Computed values

binary-encounter-Bethe (BEB) theory on Hartree-Fock orbitals with an ωB97M-V threshold predicts that gaseous Si(NMe2)(OMe) (name: (dimethylamido)(methoxo)silicon) (remark: not checked against measurements) has a total electron-impact ionization cross section Q_ion(10 eV) of 0.335 Å², a total electron-impact ionization cross section Q_ion(12 eV) of 1.05 Å², a total electron-impact ionization cross section Q_ion(15 eV) of 2.34 Å², a total electron-impact ionization cross section Q_ion(20 eV) of 5.35 Å², a total electron-impact ionization cross section Q_ion(30 eV) of 10.1 Å² and a total electron-impact ionization cross section Q_ion(50 eV) of 14.1 Å². binary-encounter-Bethe (BEB) theory on Hartree-Fock orbitals with an ωB97M-V threshold predicts that gaseous AlMe2(OAc) (name: (acetato)dimethylaluminium) (remark: not checked against measurements) has a total electron-impact ionization cross section Q_ion(10 eV) of 0.0420 Å², a total electron-impact ionization cross section Q_ion(12 eV) of 0.356 Å², a total electron-impact ionization cross section Q_ion(15 eV) of 1.35 Å², a total electron-impact ionization cross section Q_ion(20 eV) of 4.51 Å², a total electron-impact ionization cross section Q_ion(30 eV) of 9.50 Å² and a total electron-impact ionization cross section Q_ion(50 eV) of 13.9 Å². binary-encounter-Bethe (BEB) theory on Hartree-Fock orbitals with an ωB97M-V threshold gives gaseous AgH (name: silver monohydride) (remark: not checked against measurements; Hartree-Fock's electronic state may differ from DFT's) a total electron-impact ionization cross section Q_ion(10 eV) of 0.146 Å², a total electron-impact ionization cross section Q_ion(12 eV) of 0.545 Å², a total electron-impact ionization cross section Q_ion(15 eV) of 1.13 Å², a total electron-impact ionization cross section Q_ion(20 eV) of 2.42 Å², a total electron-impact ionization cross section Q_ion(30 eV) of 4.04 Å² and a total electron-impact ionization cross section Q_ion(50 eV) of 5.28 Å². binary-encounter-Bethe (BEB) theory on Hartree-Fock orbitals with an ωB97M-V threshold predicts that gaseous SiMe(vinyl) (name: methyl(vinyl)silicon) (remark: not checked against measurements) has a total electron-impact ionization cross section Q_ion(10 eV) of 0.580 Å², a total electron-impact ionization cross section Q_ion(12 eV) of 1.38 Å², a total electron-impact ionization cross section Q_ion(15 eV) of 2.75 Å², a total electron-impact ionization cross section Q_ion(20 eV) of 5.36 Å², a total electron-impact ionization cross section Q_ion(30 eV) of 8.88 Å² and a total electron-impact ionization cross section Q_ion(50 eV) of 11.4 Å². binary-encounter-Bethe (BEB) theory on Hartree-Fock orbitals with an ωB97M-V threshold predicts that gaseous HfPh(OMe)3 (name: trimethoxo(phenyl)hafnium) (remark: not checked against measurements; Hartree-Fock's electronic state may differ from DFT's) has a total electron-impact ionization cross section Q_ion(10 eV) of 0.619 Å², a total electron-impact ionization cross section Q_ion(12 eV) of 1.63 Å², a total electron-impact ionization cross section Q_ion(15 eV) of 4.37 Å², a total electron-impact ionization cross section Q_ion(20 eV) of 10.1 Å², a total electron-impact ionization cross section Q_ion(30 eV) of 19.2 Å² and a total electron-impact ionization cross section Q_ion(50 eV) of 27.1 Å². binary-encounter-Bethe (BEB) theory on Hartree-Fock orbitals with an ωB97M-V threshold gives gaseous BH2(CO) (name: carbonyldihydridoboron) (remark: not checked against measurements) a total electron-impact ionization cross section Q_ion(10 eV) of 0.0925 Å², a total electron-impact ionization cross section Q_ion(12 eV) of 0.265 Å², a total electron-impact ionization cross section Q_ion(15 eV) of 0.555 Å², a total electron-impact ionization cross section Q_ion(20 eV) of 1.47 Å², a total electron-impact ionization cross section Q_ion(30 eV) of 3.18 Å² and a total electron-impact ionization cross section Q_ion(50 eV) of 4.70 Å². binary-encounter-Bethe (BEB) theory on Hartree-Fock orbitals with an ωB97M-V threshold predicts that gaseous HfF2(NMe2)2 (name: bis(dimethylamido)difluorohafnium) (remark: not checked against measurements; Hartree-Fock's electronic state may differ from DFT's) has a total electron-impact ionization cross section Q_ion(10 eV) of 0.292 Å², a total electron-impact ionization cross section Q_ion(12 eV) of 0.879 Å², a total electron-impact ionization cross section Q_ion(15 eV) of 2.02 Å², a total electron-impact ionization cross section Q_ion(20 eV) of 5.64 Å², a total electron-impact ionization cross section Q_ion(30 eV) of 12.0 Å² and a total electron-impact ionization cross section Q_ion(50 eV) of 17.9 Å². binary-encounter-Bethe (BEB) theory on Hartree-Fock orbitals with an ωB97M-V threshold gives gaseous AgI (name: silver monoiodide) (remark: not checked against measurements; its ionization threshold is unsure; Hartree-Fock's electronic state may differ from DFT's) a total electron-impact ionization cross section Q_ion(10 eV) of 0.919 Å², a total electron-impact ionization cross section Q_ion(12 eV) of 2.44 Å², a total electron-impact ionization cross section Q_ion(15 eV) of 4.29 Å², a total electron-impact ionization cross section Q_ion(20 eV) of 6.80 Å², a total electron-impact ionization cross section Q_ion(30 eV) of 9.62 Å² and a total electron-impact ionization cross section Q_ion(50 eV) of 11.2 Å². binary-encounter-Bethe (BEB) theory on Hartree-Fock orbitals with an ωB97M-V threshold predicts that gaseous CuH2 (name: copper dihydride) (remark: not checked against measurements; its ionization threshold is unsure; Hartree-Fock's electronic state may differ from DFT's) has a total electron-impact ionization cross section Q_ion(10 eV) of 0.0101 Å², a total electron-impact ionization cross section Q_ion(12 eV) of 0.228 Å², a total electron-impact ionization cross section Q_ion(15 eV) of 0.850 Å², a total electron-impact ionization cross section Q_ion(20 eV) of 1.74 Å², a total electron-impact ionization cross section Q_ion(30 eV) of 2.94 Å² and a total electron-impact ionization cross section Q_ion(50 eV) of 3.82 Å². binary-encounter-Bethe (BEB) theory on Hartree-Fock orbitals with an ωB97M-V threshold predicts that gaseous Al(O)Me (name: methyloxoaluminium) (remark: not checked against measurements) has a total electron-impact ionization cross section Q_ion(10 eV) of 0.126 Å², a total electron-impact ionization cross section Q_ion(12 eV) of 0.615 Å², a total electron-impact ionization cross section Q_ion(15 eV) of 1.51 Å², a total electron-impact ionization cross section Q_ion(20 eV) of 3.24 Å², a total electron-impact ionization cross section Q_ion(30 eV) of 5.59 Å² and a total electron-impact ionization cross section Q_ion(50 eV) of 7.49 Å². binary-encounter-Bethe (BEB) theory on Hartree-Fock orbitals with an ωB97M-V threshold predicts that gaseous SnOI (name: iodooxotin) (remark: not checked against measurements) has a total electron-impact ionization cross section Q_ion(10 eV) of 0.105 Å², a total electron-impact ionization cross section Q_ion(12 eV) of 1.15 Å², a total electron-impact ionization cross section Q_ion(15 eV) of 2.99 Å², a total electron-impact ionization cross section Q_ion(20 eV) of 5.54 Å², a total electron-impact ionization cross section Q_ion(30 eV) of 8.44 Å² and a total electron-impact ionization cross section Q_ion(50 eV) of 10.2 Å². binary-encounter-Bethe (BEB) theory on Hartree-Fock orbitals with an ωB97M-V threshold predicts that gaseous SI2 (name: sulfur diiodide) (remark: not checked against measurements) has a total electron-impact ionization cross section Q_ion(10 eV) of 0.314 Å², a total electron-impact ionization cross section Q_ion(12 eV) of 1.55 Å², a total electron-impact ionization cross section Q_ion(15 eV) of 3.99 Å², a total electron-impact ionization cross section Q_ion(20 eV) of 7.59 Å², a total electron-impact ionization cross section Q_ion(30 eV) of 11.5 Å² and a total electron-impact ionization cross section Q_ion(50 eV) of 13.8 Å². binary-encounter-Bethe (BEB) theory on Hartree-Fock orbitals with an ωB97M-V threshold gives gaseous Hf(SMe)4 (name: tetrakis(methanethiolato)hafnium) (remark: not checked against measurements; Hartree-Fock's electronic state may differ from DFT's) a total electron-impact ionization cross section Q_ion(10 eV) of 0.527 Å², a total electron-impact ionization cross section Q_ion(12 eV) of 2.51 Å², a total electron-impact ionization cross section Q_ion(15 eV) of 6.47 Å², a total electron-impact ionization cross section Q_ion(20 eV) of 13.3 Å², a total electron-impact ionization cross section Q_ion(30 eV) of 22.5 Å² and a total electron-impact ionization cross section Q_ion(50 eV) of 29.3 Å². binary-encounter-Bethe (BEB) theory on Hartree-Fock orbitals with an ωB97M-V threshold gives gaseous SiHCl2 (name: dichlorosilyl radical) (remark: not checked against measurements) a total electron-impact ionization cross section Q_ion(10 eV) of 0.145 Å², a total electron-impact ionization cross section Q_ion(12 eV) of 0.388 Å², a total electron-impact ionization cross section Q_ion(15 eV) of 1.28 Å², a total electron-impact ionization cross section Q_ion(20 eV) of 3.67 Å², a total electron-impact ionization cross section Q_ion(30 eV) of 6.83 Å² and a total electron-impact ionization cross section Q_ion(50 eV) of 9.19 Å². binary-encounter-Bethe (BEB) theory on Hartree-Fock orbitals with an ωB97M-V threshold predicts that gaseous Ge(O)H (name: hydridooxogermanium) (remark: not checked against measurements; its ionization threshold is unsure) has a total electron-impact ionization cross section Q_ion(10 eV) of 0.0288 Å², a total electron-impact ionization cross section Q_ion(12 eV) of 0.413 Å², a total electron-impact ionization cross section Q_ion(15 eV) of 0.993 Å², a total electron-impact ionization cross section Q_ion(20 eV) of 2.09 Å², a total electron-impact ionization cross section Q_ion(30 eV) of 3.62 Å² and a total electron-impact ionization cross section Q_ion(50 eV) of 4.73 Å². binary-encounter-Bethe (BEB) theory on Hartree-Fock orbitals with an ωB97M-V threshold predicts that gaseous MgH(NH2) (name: amidohydridomagnesium) (remark: not checked against measurements) has a total electron-impact ionization cross section Q_ion(10 eV) of 0.181 Å², a total electron-impact ionization cross section Q_ion(12 eV) of 0.756 Å², a total electron-impact ionization cross section Q_ion(15 eV) of 1.79 Å², a total electron-impact ionization cross section Q_ion(20 eV) of 3.34 Å², a total electron-impact ionization cross section Q_ion(30 eV) of 5.10 Å² and a total electron-impact ionization cross section Q_ion(50 eV) of 6.20 Å². binary-encounter-Bethe (BEB) theory on Hartree-Fock orbitals with an ωB97M-V threshold predicts that gaseous Zn(OSiMe3) (name: (trimethylsiloxo)zinc) (remark: not checked against measurements) has a total electron-impact ionization cross section Q_ion(10 eV) of 0.184 Å², a total electron-impact ionization cross section Q_ion(12 eV) of 0.660 Å², a total electron-impact ionization cross section Q_ion(15 eV) of 2.00 Å², a total electron-impact ionization cross section Q_ion(20 eV) of 5.65 Å², a total electron-impact ionization cross section Q_ion(30 eV) of 10.8 Å² and a total electron-impact ionization cross section Q_ion(50 eV) of 15.0 Å². binary-encounter-Bethe (BEB) theory on Hartree-Fock orbitals with an ωB97M-V threshold predicts that gaseous SiF2(NH3) (name: amminedifluorosilicon) (remark: not checked against measurements) has a total electron-impact ionization cross section Q_ion(10 eV) of 0.248 Å², a total electron-impact ionization cross section Q_ion(12 eV) of 0.672 Å², a total electron-impact ionization cross section Q_ion(15 eV) of 1.20 Å², a total electron-impact ionization cross section Q_ion(20 eV) of 2.24 Å², a total electron-impact ionization cross section Q_ion(30 eV) of 4.55 Å² and a total electron-impact ionization cross section Q_ion(50 eV) of 6.71 Å². binary-encounter-Bethe (BEB) theory on Hartree-Fock orbitals with an ωB97M-V threshold predicts that gaseous CuF(dmap) (name: (1-dimethylamino-2-propoxo)fluorocopper) (remark: not checked against measurements; Hartree-Fock's electronic state may differ from DFT's) has a total electron-impact ionization cross section Q_ion(10 eV) of 0.134 Å², a total electron-impact ionization cross section Q_ion(12 eV) of 0.424 Å², a total electron-impact ionization cross section Q_ion(15 eV) of 1.36 Å², a total electron-impact ionization cross section Q_ion(20 eV) of 4.68 Å², a total electron-impact ionization cross section Q_ion(30 eV) of 10.5 Å² and a total electron-impact ionization cross section Q_ion(50 eV) of 16.3 Å². binary-encounter-Bethe (BEB) theory on Hartree-Fock orbitals with an ωB97M-V threshold gives gaseous SiCl2(NHMe2) (name: dichloro(dimethylamine)silicon) (remark: not checked against measurements) a total electron-impact ionization cross section Q_ion(10 eV) of 0.479 Å², a total electron-impact ionization cross section Q_ion(12 eV) of 1.10 Å², a total electron-impact ionization cross section Q_ion(15 eV) of 3.01 Å², a total electron-impact ionization cross section Q_ion(20 eV) of 6.80 Å², a total electron-impact ionization cross section Q_ion(30 eV) of 12.2 Å² and a total electron-impact ionization cross section Q_ion(50 eV) of 16.6 Å². binary-encounter-Bethe (BEB) theory on Hartree-Fock orbitals with an ωB97M-V threshold gives gaseous furan (remark: not checked against measurements) a total electron-impact ionization cross section Q_ion(10 eV) of 0.191 Å², a total electron-impact ionization cross section Q_ion(12 eV) of 0.670 Å², a total electron-impact ionization cross section Q_ion(15 eV) of 1.44 Å², a total electron-impact ionization cross section Q_ion(20 eV) of 3.12 Å², a total electron-impact ionization cross section Q_ion(30 eV) of 6.03 Å² and a total electron-impact ionization cross section Q_ion(50 eV) of 8.72 Å². binary-encounter-Bethe (BEB) theory on Hartree-Fock orbitals with an ωB97M-V threshold gives gaseous Co(acac)2 (name: bis(acetylacetonato)cobalt) (remark: not checked against measurements; its ionization threshold is unsure; Hartree-Fock's electronic state may differ from DFT's) a total electron-impact ionization cross section Q_ion(10 eV) of 0.621 Å², a total electron-impact ionization cross section Q_ion(12 eV) of 1.41 Å², a total electron-impact ionization cross section Q_ion(15 eV) of 3.17 Å², a total electron-impact ionization cross section Q_ion(20 eV) of 8.52 Å², a total electron-impact ionization cross section Q_ion(30 eV) of 17.7 Å² and a total electron-impact ionization cross section Q_ion(50 eV) of 26.5 Å². binary-encounter-Bethe (BEB) theory on Hartree-Fock orbitals with an ωB97M-V threshold gives gaseous Ti(SiCl3)Cl3 (name: trichloro(trichlorosilyl)titanium) (remark: not checked against measurements; Hartree-Fock's electronic state may differ from DFT's) a total electron-impact ionization cross section Q_ion(10 eV) of 0.00934 Å², a total electron-impact ionization cross section Q_ion(12 eV) of 0.244 Å², a total electron-impact ionization cross section Q_ion(15 eV) of 1.82 Å², a total electron-impact ionization cross section Q_ion(20 eV) of 7.49 Å², a total electron-impact ionization cross section Q_ion(30 eV) of 15.2 Å² and a total electron-impact ionization cross section Q_ion(50 eV) of 21.4 Å². binary-encounter-Bethe (BEB) theory on Hartree-Fock orbitals with an ωB97M-V threshold predicts that gaseous YI3 (name: yttrium triiodide) (remark: not checked against measurements; Hartree-Fock's electronic state may differ from DFT's) has a total electron-impact ionization cross section Q_ion(10 eV) of 0.0783 Å², a total electron-impact ionization cross section Q_ion(12 eV) of 1.94 Å², a total electron-impact ionization cross section Q_ion(15 eV) of 6.24 Å², a total electron-impact ionization cross section Q_ion(20 eV) of 11.4 Å², a total electron-impact ionization cross section Q_ion(30 eV) of 16.7 Å² and a total electron-impact ionization cross section Q_ion(50 eV) of 19.4 Å². binary-encounter-Bethe (BEB) theory on Hartree-Fock orbitals with an ωB97M-V threshold predicts that gaseous Ru(PF3)3 (name: tris(trifluorophosphine)ruthenium) (remark: not checked against measurements; Hartree-Fock's electronic state may differ from DFT's; a ground state's spin is unsure) has a total electron-impact ionization cross section Q_ion(10 eV) of 0.228 Å², a total electron-impact ionization cross section Q_ion(12 eV) of 0.749 Å², a total electron-impact ionization cross section Q_ion(15 eV) of 1.77 Å², a total electron-impact ionization cross section Q_ion(20 eV) of 3.82 Å², a total electron-impact ionization cross section Q_ion(30 eV) of 9.47 Å² and a total electron-impact ionization cross section Q_ion(50 eV) of 15.9 Å². binary-encounter-Bethe (BEB) theory on Hartree-Fock orbitals with an ωB97M-V threshold gives gaseous TeOBr (name: bromooxotellurium) (remark: not checked against measurements) a total electron-impact ionization cross section Q_ion(10 eV) of 0.0999 Å², a total electron-impact ionization cross section Q_ion(12 eV) of 0.527 Å², a total electron-impact ionization cross section Q_ion(15 eV) of 1.92 Å², a total electron-impact ionization cross section Q_ion(20 eV) of 4.19 Å², a total electron-impact ionization cross section Q_ion(30 eV) of 7.05 Å² and a total electron-impact ionization cross section Q_ion(50 eV) of 9.13 Å². binary-encounter-Bethe (BEB) theory on Hartree-Fock orbitals with an ωB97M-V threshold gives gaseous SiBr2 (name: dibromosilylene) (remark: not checked against measurements) a total electron-impact ionization cross section Q_ion(10 eV) of 0.0675 Å², a total electron-impact ionization cross section Q_ion(12 eV) of 0.644 Å², a total electron-impact ionization cross section Q_ion(15 eV) of 2.53 Å², a total electron-impact ionization cross section Q_ion(20 eV) of 5.52 Å², a total electron-impact ionization cross section Q_ion(30 eV) of 8.95 Å² and a total electron-impact ionization cross section Q_ion(50 eV) of 11.1 Å². binary-encounter-Bethe (BEB) theory on Hartree-Fock orbitals with an ωB97M-V threshold gives gaseous GaH3(NCMe) (name: (acetonitrile)trihydridogallium) (remark: not checked against measurements) a total electron-impact ionization cross section Q_ion(10 eV) of 0.0879 Å², a total electron-impact ionization cross section Q_ion(12 eV) of 0.814 Å², a total electron-impact ionization cross section Q_ion(15 eV) of 1.91 Å², a total electron-impact ionization cross section Q_ion(20 eV) of 4.00 Å², a total electron-impact ionization cross section Q_ion(30 eV) of 7.16 Å² and a total electron-impact ionization cross section Q_ion(50 eV) of 9.74 Å². binary-encounter-Bethe (BEB) theory on Hartree-Fock orbitals with an ωB97M-V threshold gives gaseous ZnH(OMe) (name: hydrido(methoxo)zinc) (remark: not checked against measurements) a total electron-impact ionization cross section Q_ion(10 eV) of 0.0266 Å², a total electron-impact ionization cross section Q_ion(12 eV) of 0.280 Å², a total electron-impact ionization cross section Q_ion(15 eV) of 1.03 Å², a total electron-impact ionization cross section Q_ion(20 eV) of 2.52 Å², a total electron-impact ionization cross section Q_ion(30 eV) of 4.84 Å² and a total electron-impact ionization cross section Q_ion(50 eV) of 6.96 Å². binary-encounter-Bethe (BEB) theory on Hartree-Fock orbitals with an ωB97M-V threshold predicts that gaseous SnH2(PH3) (name: dihydrido(phosphine)tin) (remark: not checked against measurements) has a total electron-impact ionization cross section Q_ion(10 eV) of 0.835 Å², a total electron-impact ionization cross section Q_ion(12 eV) of 1.87 Å², a total electron-impact ionization cross section Q_ion(15 eV) of 3.60 Å², a total electron-impact ionization cross section Q_ion(20 eV) of 6.15 Å², a total electron-impact ionization cross section Q_ion(30 eV) of 9.09 Å² and a total electron-impact ionization cross section Q_ion(50 eV) of 10.5 Å². binary-encounter-Bethe (BEB) theory on Hartree-Fock orbitals with an ωB97M-V threshold predicts that gaseous SnMe3(OH) (name: hydroxotrimethyltin) (remark: not checked against measurements) has a total electron-impact ionization cross section Q_ion(10 eV) of 0.0469 Å², a total electron-impact ionization cross section Q_ion(12 eV) of 0.481 Å², a total electron-impact ionization cross section Q_ion(15 eV) of 1.54 Å², a total electron-impact ionization cross section Q_ion(20 eV) of 4.87 Å², a total electron-impact ionization cross section Q_ion(30 eV) of 9.58 Å² and a total electron-impact ionization cross section Q_ion(50 eV) of 13.4 Å². binary-encounter-Bethe (BEB) theory on Hartree-Fock orbitals with an ωB97M-V threshold gives gaseous MoOS2 (name: oxodisulfidomolybdenum) (remark: not checked against measurements; Hartree-Fock's electronic state may differ from DFT's) a total electron-impact ionization cross section Q_ion(10 eV) of 0.137 Å², a total electron-impact ionization cross section Q_ion(12 eV) of 0.867 Å², a total electron-impact ionization cross section Q_ion(15 eV) of 2.69 Å², a total electron-impact ionization cross section Q_ion(20 eV) of 5.71 Å², a total electron-impact ionization cross section Q_ion(30 eV) of 9.46 Å² and a total electron-impact ionization cross section Q_ion(50 eV) of 12.2 Å².